Computed values

Calculations on CaZn3 (#166) with r²SCAN yield an imaginary part of the interband dielectric function at 0.5 eV of 106, an imaginary part of the interband dielectric function at 0.75 eV of 62, an imaginary part of the interband dielectric function at 1 eV of 41, an imaginary part of the interband dielectric function at 1.25 eV of 33, an imaginary part of the interband dielectric function at 1.5 eV of 27 and an imaginary part of the interband dielectric function at 2 eV of 12.
With r²SCAN, we obtain for TmH2 (#225) an imaginary part of the interband dielectric function at 3 eV of 7.1 and an imaginary part of the interband dielectric function at 5 eV of 4.4.
With r2SCAN+rVV10, we obtain for Ba2Ni2Ga (#166) an imaginary part of the interband dielectric function at 3 eV of 8.1 and an imaginary part of the interband dielectric function at 5 eV of 4.1.
Calculations on Ag2CuSbS4 (#121) with r²SCAN yield an imaginary part of the interband dielectric function at 3 eV of 5.1 and an imaginary part of the interband dielectric function at 5 eV of 5.6.
Calculations on Sr2Al2Si (#12) with r²SCAN yield an imaginary part of the interband dielectric function at 0.5 eV of 25, an imaginary part of the interband dielectric function at 0.75 eV of 20, an imaginary part of the interband dielectric function at 1 eV of 17, an imaginary part of the interband dielectric function at 1.25 eV of 17, an imaginary part of the interband dielectric function at 1.5 eV of 15 and an imaginary part of the interband dielectric function at 2 eV of 16.
Calculations on ZrPdAl2 (#63) with r²SCAN yield an imaginary part of the interband dielectric function at 3 eV of 12 and an imaginary part of the interband dielectric function at 5 eV of 12.
With r²SCAN, we obtain for Ca3MgAu2 (#71) an imaginary part of the interband dielectric function at 3 eV of 2.6 and an imaginary part of the interband dielectric function at 5 eV of 3.8.
Calculations on CaPt2Zn3 (#191) with r²SCAN yield an imaginary part of the interband dielectric function at 3 eV of 6.3 and an imaginary part of the interband dielectric function at 5 eV of 5.4.
With r²SCAN, we obtain for Pt2TaGa (P63/mmc) an imaginary part of the interband dielectric function at 3 eV of 20 and an imaginary part of the interband dielectric function at 5 eV of 12.
With r²SCAN, we obtain for W2Cr (#63) an imaginary part of the interband dielectric function at 3 eV of 22 and an imaginary part of the interband dielectric function at 5 eV of 22.
Calculations on Sr2Au3As (#69) with r²SCAN yield an imaginary part of the interband dielectric function at 0.5 eV of 12, an imaginary part of the interband dielectric function at 0.75 eV of 19, an imaginary part of the interband dielectric function at 1 eV of 22, an imaginary part of the interband dielectric function at 1.25 eV of 21, an imaginary part of the interband dielectric function at 1.5 eV of 18 and an imaginary part of the interband dielectric function at 2 eV of 14.
Calculations on Hf5Ge3B (#193) with r²SCAN yield an imaginary part of the interband dielectric function at 3 eV of 16 and an imaginary part of the interband dielectric function at 5 eV of 11.
Calculations on ScTi2Cu4 (I4/mmm) with r²SCAN yield an imaginary part of the interband dielectric function at 3 eV of 15 and an imaginary part of the interband dielectric function at 5 eV of 11.
With r²SCAN, we obtain for CaPdAs (P63/mmc) an imaginary part of the interband dielectric function at 0.5 eV of 5.0, an imaginary part of the interband dielectric function at 0.75 eV of 11, an imaginary part of the interband dielectric function at 1 eV of 18, an imaginary part of the interband dielectric function at 1.25 eV of 4.0, an imaginary part of the interband dielectric function at 1.5 eV of 1.8 and an imaginary part of the interband dielectric function at 2 eV of 9.9.
With r²SCAN, we obtain for Fe3Co5 (#107) an imaginary part of the interband dielectric function at 0.5 eV of 35, an imaginary part of the interband dielectric function at 0.75 eV of 23, an imaginary part of the interband dielectric function at 1 eV of 18, an imaginary part of the interband dielectric function at 1.25 eV of 14, an imaginary part of the interband dielectric function at 1.5 eV of 16 and an imaginary part of the interband dielectric function at 2 eV of 17.
Calculations on ScNbW4 (#216) with r²SCAN yield an imaginary part of the interband dielectric function at 0.5 eV of 12, an imaginary part of the interband dielectric function at 0.75 eV of 19, an imaginary part of the interband dielectric function at 1 eV of 33, an imaginary part of the interband dielectric function at 1.25 eV of 35, an imaginary part of the interband dielectric function at 1.5 eV of 34 and an imaginary part of the interband dielectric function at 2 eV of 33.
With r²SCAN, we obtain for ScAuAl (#190) an imaginary part of the interband dielectric function at 0.5 eV of 33, an imaginary part of the interband dielectric function at 0.75 eV of 19, an imaginary part of the interband dielectric function at 1 eV of 34, an imaginary part of the interband dielectric function at 1.25 eV of 41, an imaginary part of the interband dielectric function at 1.5 eV of 35 and an imaginary part of the interband dielectric function at 2 eV of 20.
Calculations on LaCuGe (I41md) with r²SCAN yield an imaginary part of the interband dielectric function at 3 eV of 12 and an imaginary part of the interband dielectric function at 5 eV of 9.5.
With r²SCAN, we obtain for GdMn2Ge2 (#139) an imaginary part of the interband dielectric function at 3 eV of 14 and an imaginary part of the interband dielectric function at 5 eV of 8.9.
With r²SCAN, we obtain for La2AuAl7 (#115) an imaginary part of the interband dielectric function at 0.5 eV of 79, an imaginary part of the interband dielectric function at 0.75 eV of 58, an imaginary part of the interband dielectric function at 1 eV of 44, an imaginary part of the interband dielectric function at 1.25 eV of 40, an imaginary part of the interband dielectric function at 1.5 eV of 36 and an imaginary part of the interband dielectric function at 2 eV of 30.
With r²SCAN, we obtain for Mg14AlSi (#187) an imaginary part of the interband dielectric function at 0.5 eV of 178, an imaginary part of the interband dielectric function at 0.75 eV of 105, an imaginary part of the interband dielectric function at 1 eV of 77, an imaginary part of the interband dielectric function at 1.25 eV of 53, an imaginary part of the interband dielectric function at 1.5 eV of 38 and an imaginary part of the interband dielectric function at 2 eV of 16.
Calculations on Zr4InC2Bi (#187) with r²SCAN yield an imaginary part of the interband dielectric function at 0.5 eV of 57, an imaginary part of the interband dielectric function at 0.75 eV of 41, an imaginary part of the interband dielectric function at 1 eV of 33, an imaginary part of the interband dielectric function at 1.25 eV of 24, an imaginary part of the interband dielectric function at 1.5 eV of 21 and an imaginary part of the interband dielectric function at 2 eV of 18.
With r²SCAN, we obtain for AcRh2Sn (#166) an imaginary part of the interband dielectric function at 0.5 eV of 71, an imaginary part of the interband dielectric function at 0.75 eV of 32, an imaginary part of the interband dielectric function at 1 eV of 31, an imaginary part of the interband dielectric function at 1.25 eV of 22, an imaginary part of the interband dielectric function at 1.5 eV of 17 and an imaginary part of the interband dielectric function at 2 eV of 19.
Calculations on Ba3Au2In3 (#63) with r²SCAN yield an imaginary part of the interband dielectric function at 0.5 eV of 58, an imaginary part of the interband dielectric function at 0.75 eV of 35, an imaginary part of the interband dielectric function at 1 eV of 28, an imaginary part of the interband dielectric function at 1.25 eV of 18, an imaginary part of the interband dielectric function at 1.5 eV of 14 and an imaginary part of the interband dielectric function at 2 eV of 13.
With r²SCAN, we obtain for TbPt2In (P63/mmc) an imaginary part of the interband dielectric function at 0.5 eV of 91, an imaginary part of the interband dielectric function at 0.75 eV of 50, an imaginary part of the interband dielectric function at 1 eV of 28, an imaginary part of the interband dielectric function at 1.25 eV of 23, an imaginary part of the interband dielectric function at 1.5 eV of 17 and an imaginary part of the interband dielectric function at 2 eV of 13.
With r²SCAN, we obtain for Mg5Rh4Cu (#123) an imaginary part of the interband dielectric function at 0.5 eV of 54, an imaginary part of the interband dielectric function at 0.75 eV of 38, an imaginary part of the interband dielectric function at 1 eV of 28, an imaginary part of the interband dielectric function at 1.25 eV of 19, an imaginary part of the interband dielectric function at 1.5 eV of 18 and an imaginary part of the interband dielectric function at 2 eV of 14.
Calculations on CaLa2As3 (#164) with r2SCAN+rVV10 yield an imaginary part of the interband dielectric function at 0.5 eV of 37, an imaginary part of the interband dielectric function at 0.75 eV of 16, an imaginary part of the interband dielectric function at 1 eV of 5.8, an imaginary part of the interband dielectric function at 1.25 eV of 5.7, an imaginary part of the interband dielectric function at 1.5 eV of 5.8 and an imaginary part of the interband dielectric function at 2 eV of 5.3.
Calculations on BaTiRhP2 (#119) with r²SCAN yield an imaginary part of the interband dielectric function at 3 eV of 12 and an imaginary part of the interband dielectric function at 5 eV of 8.9.
Calculations on BiCu3O4 (#223) with r2SCAN+U yield an imaginary part of the interband dielectric function at 3 eV of 4.5 and an imaginary part of the interband dielectric function at 5 eV of 6.7.
With r²SCAN, we obtain for Y3Ru2Sn (#123) an imaginary part of the interband dielectric function at 3 eV of 14 and an imaginary part of the interband dielectric function at 5 eV of 6.6.
Calculations on YTiRu2 (#123) with r²SCAN yield an imaginary part of the interband dielectric function at 3 eV of 24 and an imaginary part of the interband dielectric function at 5 eV of 9.4.
With r2SCAN+rVV10, we obtain for Ba2RuZnN (P4/mmm) an imaginary part of the interband dielectric function at 3 eV of 5.1 and an imaginary part of the interband dielectric function at 5 eV of 4.1.